Simulation summary

Compound & Method & BE of CO [kJ mol⁻¹] & BE of N$_2$ [kJ mol⁻¹] & BE of CO$_2$ [kJ mol⁻¹] & Limiting pore aperture [Å] \\
\hline
Ga-substituted siliceous ferrierite containing 0 Ge and charge-balanced by Cu & PBE-D3 & 166 & 83.7 & 42.7 & 3.8 \\